- PtAuAl (Cmme, orthorhombic), superlattice period 2 + 2: WC electronic density of states near the Fermi level (within about 0.4 eV) 0.280 states/eV per atom
- WCo₄Cu (F-43m, cubic): DFT (r2SCAN) (remark: doubtful: a missing or small moment may come from starting with too little spin, or none) electronic density of states near the Fermi level (within about 0.4 eV) 1.168 states/eV per atom
- epsilon-TiO: DFT (LDA) electronic density of states near the Fermi level (within about 0.4 eV) 0.298 states/eV per atom
- FeNi2W (P4/mmm): GAM electronic density of states near the Fermi level (within about 0.4 eV) 0.808 states/eV per atom
- Sc₃BiSbTe (P2/c, monoclinic), superlattice period 2 + 2: vdW-DF3-opt1 electronic density of states near the Fermi level (within about 0.4 eV) 0.465 states/eV per atom
- YCu₂Ni₂In (P-4m2, tetragonal), superlattice period 2 + 2: vdW-DF-cx electronic density of states near the Fermi level (within about 0.4 eV) 0.657 states/eV per atom
- HfRhPdAg (Pmmm, orthorhombic): DFT (PBEsol) electronic density of states near the Fermi level (within about 0.4 eV) 0.297 states/eV per atom, frequency of the highest optical mode at Γ in the computed cell 218.6 cm-1
- L12 TmAl₃: hybrid DFT (HSE06) electronic density of states near the Fermi level (within about 0.4 eV) 0.565 states/eV per atom, spin polarization near the Fermi level -55.23 %, largest single-site spin moment (m_max) 1.130 μ_B
- Ag₂CuNiIn₄ (P-6m2, hexagonal), superlattice period 2 + 2: hybrid DFT (HSE06) (remark: doubtful: the k-mesh, or the interpolation on it, may be too coarse) electronic density of states near the Fermi level (within about 0.4 eV) 0.334 states/eV per atom
- Cu₃FeSe₂S₂ (P-42m, tetragonal), superlattice period 2 + 2: DFT (LDA) electronic density of states near the Fermi level (within about 0.4 eV) 0.512 states/eV per atom, spin polarization near the Fermi level 42.10 %, largest single-site spin moment (m_max) 2.515 μ_B, magnetocrystalline anisotropy K per atom (K > 0 for an easy axis) -0.014 meV per atom, MAE per unit volume (positive for easy-axis anisotropy) -0.127 MJ/m³, μ_orb of the most magnetic element 0.034 μ_B
- LaAgPb (P63mc): DFT (r2SCAN) electronic density of states near the Fermi level (within about 0.4 eV) 0.233 states/eV per atom
- alpha-Ta: WC electronic density of states near the Fermi level (within about 0.4 eV) 1.365 states/eV per atom
- CdSe (Fm-3m): TM electronic density of states near the Fermi level (within about 0.4 eV) 0.297 states/eV per atom
- TiVB₂ (Pmc2₁, orthorhombic), superlattice period 1 + 1: DFT (r2SCAN) electronic density of states near the Fermi level (within about 0.4 eV) 0.405 states/eV per atom
- α-TiAu: r²SCAN+rVV10 electronic density of states near the Fermi level (within about 0.4 eV) 0.533 states/eV per atom
- LiCu₃ (I4/mmm, tetragonal): DFT (PBEsol) electronic density of states near the Fermi level (within about 0.4 eV) 0.287 states/eV per atom
- HfFeZn₂Ag₂ (Imm2, orthorhombic), superlattice period 1 + 1: DFT (PBEsol) electronic density of states near the Fermi level (within about 0.4 eV) 0.772 states/eV per atom, spin polarization near the Fermi level -67.63 %, Hill-averaged shear modulus GH 57.72 GPa, Young's modulus E in the Hill approximation 151.2 GPa, frequency of the highest optical mode at Γ in the computed cell 328.8 cm-1, largest single-site spin moment (m_max) 2.499 μ_B
- CaAu3Ga (I4mm): OFR2 electronic density of states near the Fermi level (within about 0.4 eV) 0.383 states/eV per atom
- Pb3SnO (Pm-3m): mTASK electronic density of states near the Fermi level (within about 0.4 eV) 0.235 states/eV per atom
- LuTaN₂ (P6₃/mmc, hexagonal): DFT (LDA) electronic density of states near the Fermi level (within about 0.4 eV) 0.033 states/eV per atom
- YCu₃AsP (P-3m1, trigonal), superlattice period 2 + 2: WC electronic density of states near the Fermi level (within about 0.4 eV) 0.119 states/eV per atom
- CuAuS₂F₂ (P2/c, monoclinic), superlattice period 2 + 2: DFT (LDA) electronic density of states near the Fermi level (within about 0.4 eV) 0.360 states/eV per atom
- WRh₂Co (Ama2, orthorhombic): DFT (PBEsol) electronic density of states near the Fermi level (within about 0.4 eV) 0.731 states/eV per atom, spin polarization near the Fermi level -2.71 %, largest single-site spin moment (m_max) 0.607 μ_B
- B19 MoPt: DFT (LDA) electronic density of states near the Fermi level (within about 0.4 eV) 0.703 states/eV per atom
- Mn₂Co₄SiGe (P4/mmm, tetragonal), superlattice period 1 + 1: PBEsol+SOC electronic density of states near the Fermi level (within about 0.4 eV) 0.401 states/eV per atom, largest single-site spin moment (m_max) 3.043 μ_B, largest absolute orbital contribution to an atom's magnetic moment 0.027 μ_B
- Li₂AuSb (F-43m, cubic): WC electronic density of states near the Fermi level (within about 0.4 eV) 0.100 states/eV per atom
- YGe2 (P6/mmm): DFT (PBEsol) electronic density of states near the Fermi level (within about 0.4 eV) 0.458 states/eV per atom
- Ti₂MgZnGa₂ (P-6m2, hexagonal), superlattice period 1 + 1: DFT (LDA) electronic density of states near the Fermi level (within about 0.4 eV) 0.543 states/eV per atom
- Ti₂Mo₂GeSi (P4mm, tetragonal): DFT (LDA) electronic density of states near the Fermi level (within about 0.4 eV) 0.900 states/eV per atom
- Fe₂CoPdNi₄ (P4/mmm, tetragonal), superlattice period 1 + 1: AM05 electronic density of states near the Fermi level (within about 0.4 eV) 0.858 states/eV per atom, spin polarization near the Fermi level -56.12 %, largest single-site spin moment (m_max) 2.787 μ_B
- Ni₂CuAuSn₈ (P4/mmm, tetragonal), superlattice period 1 + 1: optB88-vdW electronic density of states near the Fermi level (within about 0.4 eV) 0.437 states/eV per atom
- D022 NbPd₃: hybrid DFT (HSE06) electronic density of states near the Fermi level (within about 0.4 eV) 0.354 states/eV per atom